First-principles data

DD-RSH-CAM gives a Mo atom occupying an Al lattice site (MoAl) in cubic AlGa7As8 (F-43m) (chemically ordered alloy) a r_min(Mo–As), charge state q = 0 of 2.48 Å, a Mo dopant offset from the lattice site at q = 0 of 0.08 Å, a r_min(Mo–As), charge state q = -1 of 2.42 Å and a Mo dopant offset from the lattice site at q = -1 of 0.02 Å.